compound; symmetry; system; functional; result
orthorhombic Nb2MgO5; No. 63; at the lattice parameters of MgTi2O5; DFT-PBEsol; DOS within ~0.4 eV of EF 0.347 states/eV per atom
t-ZrO2; -; -; DFT-PBEsol; highest phonon frequency at q = 0 for the cell used in the calculation 686.5 1/cm